| Crystal | Symmetry | Functional | Result |
|---|---|---|---|
| ZrCuAl | Imma | r2SCAN | CIELAB lightness 78; redness (a*) 1; b* value 9; CIELAB chroma 10 |
| Li4Co2OF7 | Pc | r2SCAN+U | distance to the convex hull 63 meV/atom; mass density 3.41 g/cc |